Simulation summary

crystal; space group; theory; shear modulus (Hill average) [GPa]; Young's modulus (Hill average) [GPa]; highest zone-centre vibration of the computed cell [cm⁻¹]; Poisson's ratio (Hill average); longitudinal speed of sound in a polycrystal [km/s]; transverse speed of sound in a polycrystal [km/s]
Sc4SeN3; Pm-3m; PET-OMAD-S (machine-learned potential); 117.8; 285.5; 520.6; 0.212; 8.305; 5.021